{"formula": "InAuO", "sg": "Cmme", "case": "under an applied pressure of 15 GPa", "xc": "DFT-PBEsol", "volume [Å³ per atom]": 15.5}
{"formula": "CrMnV2O8", "sg": "C2/m", "xc": "DFT-PBE", "largest on-site spin moment [Bohr magnetons]": 3.632}
{"formula": "Ge3Si", "sg": "P-4m2", "case": "biaxially strained by -3% in the (100) plane, cell otherwise fixed", "xc": "DFT-r2SCAN", "remark": "without LO-TO splitting", "maximum zone-center phonon frequency (no LO-TO splitting) [cm^-1]": 431}
{"formula": "ZrRuBi", "sg": "P-62m", "xc": "DFT-PBE", "remark": "doubtful: it includes the strain energy of another functional's geometry", "formation energy from the elements [eV atom⁻¹]": -0.11}
{"formula": "K3TaO8", "sg": "I-42m", "xc": "LAK", "computed energy band gap [eV]": 4.02}
{"formula": "Mo3RuCN3", "sg": "P3m1", "xc": "DFT-PBE", "remark": "doubtful: it includes the strain energy of another functional's geometry", "formation energy from the elements [eV atom⁻¹]": -0.09}
{"formula": "Al4P3As", "sg": "Amm2", "xc": "SevenNet-l3i5 (machine-learned potential)", "volume [Å³ per atom]": 21.4}
{"formula": "Zn3S2Se", "sg": "Cm", "case": "[100] axis strained uniaxially by -2.4%", "xc": "HSE06@PBE", "computed lowest direct bandgap [eV]": 2.871}
{"formula": "TiCrC2", "sg": "R-3m", "xc": "DFT-PBEsol", "density of states within about 0.2 eV of the Fermi energy [states/eV per atom]": 0.479, "average electron speed at the Fermi level [10⁵ m/s]": 2.878}
{"formula": "MgCdS2", "sg": "R-3m", "case": "ε_biax = +0.75% in the (0001) plane", "xc": "PET-OMat-S (machine-learned potential)", "volume [Å³ per atom]": 19.6}
{"formula": "NbMnFe4", "sg": "P-6m2", "xc": "PET-OMat-S (machine-learned potential)", "softest optical mode frequency at q = 0 (negative if unstable) [cm^-1]": 88.14}
{"formula": "In2BSb3", "sg": "I-4m2", "xc": "PET-OMAD-S (machine-learned potential)", "isotropic shear modulus μ (Hill approximation) [GPa]": 22.46, "polycrystalline Young's modulus (Hill) [GPa]": 59.29, "single-crystal elastic constant C11 [GPa]": 84.11, "single-crystal elastic constant C12 [GPa]": 32.07, "single-crystal elastic constant C13 [GPa]": 43.75, "single-crystal elastic constant C33 [GPa]": 89.08}